Q: What does ωB97M-V/SMD//B3LYP-D4 give for the aqueous cleavage of the Zn-O bond of Zn(OH)(H2O)2-OGa(OH)2(H2O) (a cluster model of an oxide of In, Ga, Zn or Sn, such as IGZO or ITO) by oxalic acid (3 additional explicit waters, etchant concentration 1 mol/L, via initial coordination of the entering group to the metal) (remark: this method missed its lab check; includes the metal's uptake of water; the metal may hold too few waters; forms with a further bridge, which can be much lower, were left out)?
A: The electronic energy of the fourth transition state relative to the separated reactants (Zn-O breaks) is -124.8 kJ/mol and the electronic energy of the product complex relative to the separated reactants is -143.7 kJ/mol.

Q: What does ωB97M-V/SMD//B3LYP-D4 give for the oxidation of GeF3–SnH3 (GeSn model cluster) at the Ge–Sn bond by CH3COOOH(aq) (microsolvated by 3 additional H2O, c(etchant) = 1 mol/L, oxidation in multiple steps) (remark: this method missed its lab check)?
A: The electronic energy of the fourth transition state relative to the separated reactants (Sn-O forms and Sn-O breaks) is -34.0 kJ/mol, the electronic energy of the fourth intermediate relative to the separated reactants (with the bond broken and nothing in its place) is -45.8 kJ/mol, the electronic energy of the fifth transition state relative to the separated reactants (Ge-O forms and O-O breaks) is 36.8 kJ/mol and the electronic energy of the product complex relative to the separated reactants is -442.3 kJ/mol.

Q: What does ωB97M-V/SMD//B3LYP-D4 give for the wet-etch step in which aqueous F⁻ breaks the Si-O bond of the SiO2 cluster model SiF3-OSiH3 (associative pathway, 3 additional explicit waters, etchant concentration 1 mol/L) (remark: this method missed its lab check)?
A: The electronic energy of the fourth transition state relative to the separated reactants (Si-O breaks) is -80.4 kJ/mol and the electronic energy of the product complex relative to the separated reactants is -97.3 kJ/mol.

Task: estimate the ωB97M-V/SMD//B3LYP-D4 result for hydrolysis of the Si–N bond in the silicon nitride cluster model SiF3-NH2 by water in aqueous solution (associative reaction in pure water with 3 more waters included explicitly) (remark: this method missed its lab check).
Answer: electronic energy of the fourth transition state relative to the separated reactants (Si-N breaks) -54.4 kJ/mol and electronic energy of the product complex relative to the separated reactants -139.9 kJ/mol

Q: What does ωB97M-V/SMD//B3LYP-D4 give for Ge-Si bond oxidation in an aqueous medium with HO2⁻ as the oxidant (SiGe represented by a Ge(OH)2F-SiH3 cluster) (microsolvated by 3 additional H2O, c(etchant) = 1 mol/L, oxidation in multiple steps) (remark: this method missed its lab check)?
A: The electronic energy of the fourth transition state relative to the separated reactants (Si-O forms and 2 H transfers) is -88.2 kJ/mol, the electronic energy of the fourth intermediate relative to the separated reactants (with the bond broken and nothing in its place) is -129.6 kJ/mol, the electronic energy of the fifth transition state relative to the separated reactants (Si-O breaks and H transfer) is -117.9 kJ/mol, the electronic energy of the fifth intermediate relative to the separated reactants (with the bond broken and nothing in its place) is -164.6 kJ/mol, the electronic energy of the sixth transition state relative to the separated reactants (Ge-O forms, O-O breaks and H transfer) is -71.4 kJ/mol and the electronic energy of the product complex relative to the separated reactants is -566.6 kJ/mol.

Q: What does ωB97M-V/SMD//B3LYP-D4 give for the aqueous cleavage of the Si-Si bond of SiH2(OH)-SiF3 (a cluster model of silicon) by water (3 further explicit waters, in pure water, associative path) (remark: this method missed its lab check)?
A: The electronic energy of the fourth transition state relative to the separated reactants (2 H transfers) is -6.7 kJ/mol and the electronic energy of the product complex relative to the separated reactants is -146.6 kJ/mol.

Task: estimate the ωB97M-V/SMD//B3LYP-D4 result for HF2⁻-induced Ge–Ge cleavage of GeHF2-GeH3 in water (cluster model for Ge) (associative pathway, 3 additional explicit waters, etchant concentration 1 mol/L) (remark: this method missed its lab check).
Answer: electronic energy of the fourth transition state relative to the separated reactants (2 H transfers) 60.1 kJ/mol and electronic energy of the product complex relative to the separated reactants -56.0 kJ/mol

Task: estimate the ωB97M-V/SMD//B3LYP-D4 result for the Ge–O bond-breaking reaction in aqueous OH⁻ etching of SiGe oxide, modeled by the GeF3-OSiH3 cluster (associative pathway, 3 additional explicit waters, etchant concentration 1 mol/L) (remark: this method missed its lab check).
Answer: electronic energy of the fourth transition state relative to the separated reactants (Ge-O breaks) -176.6 kJ/mol and electronic energy of the product complex relative to the separated reactants -191.4 kJ/mol

Q: What does ωB97M-V/SMD//B3LYP-D4 give for the reaction Si(OH)3-SiH3 + H2O (Si-Si cleavage, aqueous, Si cluster model) (associative reaction in pure water with 2 more waters included explicitly) (remark: this method missed its lab check)?
A: The electronic energy of the fourth transition state relative to the separated reactants (H transfer) is 58.0 kJ/mol and the electronic energy of the product complex relative to the separated reactants is -148.4 kJ/mol.

Task: estimate the ωB97M-V/SMD//B3LYP-D4 result for aq. HO2⁻ oxidation of Si(SiH3)F2-SiH3 (Si-Si bond, Si cluster model) (microsolvated by 3 additional H2O, c(etchant) = 1 mol/L, oxidation in multiple steps) (remark: this method missed its lab check).
Answer: electronic energy of the fourth transition state relative to the separated reactants (Si-O forms, Si-Si breaks, O-O breaks and H transfer) -77.4 kJ/mol and electronic energy of the product complex relative to the separated reactants -670.8 kJ/mol

Task: estimate the ωB97M-V/SMD//B3LYP-D4 result for the aqueous cleavage of the Sn-O bond of Sn(CH3)(OH)2-OSn(OH)2CH3 (a cluster model of a tin-oxo resist) by two HF (reactants plus 3 explicit H2O, preformed etchant complex conc. 1 M, incoming group attaches to the metal first) (remark: this method missed its lab check; includes the metal's uptake of water; the metal may hold too few waters; forms with a further bridge, which can be much lower, were left out).
Answer: electronic energy of the fourth transition state relative to the separated reactants (3 H transfers) -116.9 kJ/mol, electronic energy of the fourth intermediate relative to the separated reactants (with the bond whole and a new group other than water on the metal) -148.0 kJ/mol, electronic energy of the fifth transition state relative to the separated reactants (Sn-O breaks) -106.1 kJ/mol and electronic energy of the product complex relative to the separated reactants -121.4 kJ/mol

Task: estimate the ωB97M-V/SMD//B3LYP-D4 result for the aqueous cleavage of the Si-N bond of SiF3-NHSiH3 (a cluster model of silicon nitride) by acetic acid (associative pathway, 3 additional explicit waters, etchant concentration 1 mol/L) (remark: this method missed its lab check).
Answer: electronic energy of the fourth transition state relative to the separated reactants (Si-O forms) -64.9 kJ/mol, electronic energy of the fourth intermediate relative to the separated reactants (adduct) -83.9 kJ/mol, electronic energy of the fifth transition state relative to the separated reactants (Si-N breaks) -38.7 kJ/mol and electronic energy of the product complex relative to the separated reactants -97.0 kJ/mol

Task: estimate the ωB97M-V/SMD//B3LYP-D4 result for ethylenediamine-mediated aqueous Si–N bond hydrolysis in the SiF3-NHSiH3 cluster model of SiN_x (associative pathway, 3 additional explicit waters, etchant concentration 1 mol/L) (remark: this method missed its lab check).
Answer: electronic energy of the fourth transition state relative to the separated reactants (H transfer) -78.6 kJ/mol, electronic energy of the fourth intermediate relative to the separated reactants (adduct) -87.9 kJ/mol, electronic energy of the fifth transition state relative to the separated reactants (Si-N breaks) -83.1 kJ/mol and electronic energy of the product complex relative to the separated reactants -143.2 kJ/mol

Task: estimate the ωB97M-V/SMD//B3LYP-D4 result for the aqueous cleavage of the Si-O bond of SiF3-OSi(OH)F2 (a cluster model of SiO2) by F⁻ (3 further explicit waters, etchant at 1 mol/L, associative path) (remark: this method missed its lab check; the vibrations don't confirm a saddle).
Answer: electronic energy of the fourth transition state relative to the separated reactants (Si-O breaks) -102.9 kJ/mol

Q: What does ωB97M-V/SMD//B3LYP-D4 give for the aqueous cleavage of the Si-N bond of Si(CH3)(NH2)2-NHSiH3 (a cluster model of SiCN) by HF with H3O⁺ (3 further explicit waters, etchant at 1 mol/L, its parts already together, associative path) (remark: this method missed its lab check; no saddle was found, so a constrained structure stands in for it)?
A: The electronic energy of the fourth transition state relative to the separated reactants (Si-N breaks) is -129.3 kJ/mol.

Task: estimate the ωB97M-V/SMD//B3LYP-D4 result for wet-chemical oxidation of the Si-H bond in Si(OH)F2-H with aqueous PAA (peracetic acid) (microsolvated by 3 additional H2O, c(etchant) = 1 mol/L, oxidation in multiple steps) (remark: this method missed its lab check; probably too high, as this functional overestimates saddles with a long O-O bond).
Answer: electronic energy of the fourth transition state relative to the separated reactants (H-O forms, Si-H breaks and O-O breaks) 31.6 kJ/mol

Task: estimate the ωB97M-V/SMD//B3LYP-D4 result for aqueous Si-N acid hydrolysis of SiF3-NH2 (SiN cluster model) with H3O⁺ (associative pathway, 3 additional explicit waters, etchant concentration 1 mol/L) (remark: this method missed its lab check; probably too high, as the hydronium must stay beside the bond).
Answer: electronic energy of the fourth transition state relative to the separated reactants (Si-N breaks and 3 H transfers) -40.9 kJ/mol and electronic energy of the product complex relative to the separated reactants -134.1 kJ/mol

Q: What does ωB97M-V/SMD//B3LYP-D4 give for the aqueous reaction SiF3-NH2 + F⁻ (Si–N cleavage, SiN_x cluster model) (associative pathway, 3 additional explicit waters, etchant concentration 1 mol/L) (remark: this method missed its lab check)?
A: The electronic energy of the fourth transition state relative to the separated reactants (Si-N breaks) is -107.8 kJ/mol and the electronic energy of the product complex relative to the separated reactants is -145.5 kJ/mol.

Q: What does ωB97M-V/SMD//B3LYP-D4 give for the aqueous cleavage of the Si-O bond of SiF3-OGe(OH)3 (a cluster model of SiGe's oxide) by F⁻ (3 further explicit waters, etchant at 1 mol/L, associative path) (remark: this method missed its lab check)?
A: The electronic energy of the fourth transition state relative to the separated reactants (Si-O breaks) is -103.4 kJ/mol and the electronic energy of the product complex relative to the separated reactants is -117.4 kJ/mol.

Q: What does ωB97M-V/SMD//B3LYP-D4 give for the aqueous cleavage of the Sn-O bond of Sn(OH)3-OSn(OH)3 (a cluster model of SnO2) by oxalic acid (3 additional explicit waters, etchant concentration 1 mol/L, via initial coordination of the entering group to the metal) (remark: this method missed its lab check; no saddle was found, so a constrained structure stands in for it; includes the metal's uptake of water; the metal may hold too few waters; forms with a further bridge, which can be much lower, were left out)?
A: The electronic energy of the fourth transition state relative to the separated reactants (Sn-O breaks) is -185.9 kJ/mol.

Task: estimate the ωB97M-V/SMD//B3LYP-D4 result for the aqueous reaction in which water splits the Si-N bond of SiH2(NH2)-NHSiH3 (a molecular model of polysilazane or H-rich nitride) (associative reaction in pure water with 3 more waters included explicitly) (remark: this method missed its lab check; no saddle was found, so a constrained structure stands in for it).
Answer: electronic energy of the fourth transition state relative to the separated reactants (Si-N breaks) -34.4 kJ/mol

Q: What does ωB97M-V/SMD//B3LYP-D4 give for aqueous Si–H oxidation of SiHF2-H with HO2⁻ as the oxidizing agent (microsolvated by 3 additional H2O, c(etchant) = 1 mol/L, oxidation in multiple steps) (remark: this method missed its lab check)?
A: The electronic energy of the fourth transition state relative to the separated reactants (4 H transfers) is -22.7 kJ/mol, the electronic energy of the fourth intermediate relative to the separated reactants (adduct) is -111.1 kJ/mol and the electronic energy of the product complex relative to the separated reactants is -577.5 kJ/mol.

Task: estimate the ωB97M-V/SMD//B3LYP-D4 result for aqueous H2O2/H3O⁺ oxidation of the Ga-P bond in the GaP model cluster Ga(OH)2(H2O)-PH2 (stepwise oxidation mechanism, with 3 additional explicit waters, etchant as a preformed complex at 1 M) (remark: this method missed its lab check; includes the metal's uptake of water; the metal may hold too few waters).
Answer: electronic energy of the fourth transition state relative to the separated reactants (2 H transfers) -397.9 kJ/mol, electronic energy of the fourth intermediate relative to the separated reactants (with the bond whole and a new group other than water on the metal after the oxidant has split) -416.3 kJ/mol, electronic energy of the fifth transition state relative to the separated reactants (Ga-P breaks) -407.2 kJ/mol and electronic energy of the product complex relative to the separated reactants -438.5 kJ/mol

Q: What does ωB97M-V/SMD//B3LYP-D4 give for the aqueous cleavage of the Y-O bond of Y(OH)F(H2O)-OY(OH)2(H2O) (a cluster model of Y2O3) by H3PO4 (3 further explicit waters, etchant at 1 mol/L, a path on which the metal first binds the new group) (remark: this method missed its lab check; the vibrations don't confirm a saddle; includes the metal's uptake of water; the metal may hold too few waters; forms with a further bridge, which can be much lower, were left out)?
A: The electronic energy of the fourth transition state relative to the separated reactants (Y-O breaks) is -239.4 kJ/mol.